First-principles data

Task: estimate the DFT (PBE) result for La2CCl (space group #166).
Answer: calculated band gap 0.0 eV

Task: estimate the DFT (r2SCAN) result for Ba4SnPb3S8 (space group #1).
Answer: average distance from Pb to its 3 nearest neighbors 2.748 Å

Q: What does PBE0@PBE give for a film, in (100) orientation, of CsNa2BO3 (around 9 Å in thickness)?
A: The electron affinity is 1.7 eV.

Task: estimate the DFT (PBE) result for the (100) face of titanium monosilicide (space group #65) (14.5 Å slab) (remark: doubtful: it includes the strain energy of another functional's geometry).
Answer: specific surface energy 1.5 J/m2

Task: estimate the hybrid DFT (HSE06) result for a neutral missing molybdenum atom (V_{Mo}) in 2H-molybdenum disulfide (supercell size: 24 atoms) (remark: doubtful: the moment doesn't fit the electron count, so bands are partly filled on this k-mesh).
Answer: calculated HOMO-LUMO gap 0.000 eV, net spin magnetic moment per cell 1.5 μ_B and maximum site-projected spin moment 0.181 μ_B

Q: What does MACE-MPA-0+D3(BJ) (machine-learned potential) give for a two-dimensional (2D) nanosheet of BiSbI6 (space group #146) (1-layer)?
A: The formation energy per atom is -0.7 eV atom⁻¹.

Q: What does PET-OMat-S (machine-learned potential) give for Al4SbAs3 (space group #215)?
A: The VRH shear modulus G is 35.70 GPa, the aggregate Young's modulus Y (VRH) is 89.84 GPa, the C11 is 94.58 GPa, the C12 is 45.54 GPa, the C44 is 45.93 GPa and the Poisson's ratio (Voigt–Reuss–Hill average) is 0.258.

Q: What does DFT (r2SCAN) give for a film, in (111) orientation, of iron (around 7 Å in thickness)?
A: The total magnetic moment per atom is 2.7 μB/atom.

Task: estimate the DFT (PBE) result for a neutral niobium-on-tantalum antisite (Nb_{Ta}) (site 2 of 2) in TiTa2NbC4 (space group #160) (supercell size: 32 atoms).
Answer: D(E) averaged from about 0.4 eV below to about 0.4 eV above EF 0.331 states/eV per atom

Q: What does DFT (PBEsol) give for a substitutional hafnium impurity at the titanium site (Hf_{Ti}) in ZrTiC2 (space group #166) (substituted fraction x = 1/7)?
A: The substitution energy E_sub is -0.2 eV.

Q: What does HSE06@PBE give for hafnium germanate (space group #65)?
A: The calculated band gap is 3.3 eV.

Q: What does r2SCAN+D3(BJ) give for a sheet of In2SeS (space group P3m1) (2 layers)?
A: The E_vac − E_VBM is 6.1 eV.